DFT results

Bi3 In1 Sb6 in R-3m, no. 166 by r2SCAN+rVV10 => B_0 58 GPa
YO in R-3m by r²SCAN => calculated density 4.82 g/cm3, signed distance to the hull of all other phases (positive above) 88 meV per atom, crystal binding energy relative to isolated atoms 6.62 eV atom⁻¹, DOS at the Fermi level 0.18 per eV per atom
Au1 Cd1 Zn2 in Cmcm, no. 63 by GGA-PBEsol => B_0 104 GPa
Ba5 O12 Sr1 Te2 in I4_1/a, no. 88 by r2SCAN+rVV10 => cell volume per atom 16.0 Å³ per atom
Pb3 Sb1 Te2 in Immm, no. 71 by r2SCAN+rVV10 => cell volume per atom 33.0 Å³ per atom
Cu1 O3 Y1 in Pnma, no. 62 by r2SCAN+U => computed Kane parameter E_p for the transition across the lowest direct bandgap 0.00 eV, computed absorption onset relative to the band gap 0.25 eV, 589 nm birefringence 1.098, index of refraction at 589 nm 2.89
Mo4N2H in I-4m2 by r²SCAN => magnetization M 0.00 μB/atom
Ti3Ta in Fm-3m by r2SCAN+rVV10 => calculated density 7.80 g/cm3, signed distance to the hull of all other phases (positive above) 109 meV per atom, crystal binding energy relative to isolated atoms 5.63 eV atom⁻¹, DOS at the Fermi level 1.38 per eV per atom
luzonite Ga3AlAs4 in P-43m, (100) surface by r²SCAN => surface energy 0.96 J/m²
Cr1 F1 K1 O4 Zn1 in C2/c, no. 15 by r²SCAN => cell volume per atom 13.8 Å³ per atom
Cu1 Mg1 Sb1 in I-4c2, no. 120 by HSE => computed bandgap 0.35 eV
As1 Co3 Ge2 Mn3 in P-62m, no. 189 by r²SCAN => cell volume per atom 12.9 Å³ per atom